Computed values

crystal & case & theory & remark & ¹⁷O QCC (C_Q) [MHz] & electric-field-gradient (EFG) asymmetry η \\
\hline
amorphous InGaZnO4 (cooled at 270 K/ps) & O atom (bonded to 3 In and 1 Ga; 3.02 Å from the defect) at an O vacancy holding two H (charge +2; as one H on metal and a hydroxyl; the missing O was bonded to 2 In and 1 Ga; nearest metals Ga at 1.8 Å, In at 2.4 Å, Zn at 2.9 Å, In at 3.0 Å and In at 3.7 Å) & r2SCAN & such values missed their lab check; a learned potential made the glass & 3.30 & 0.39 \\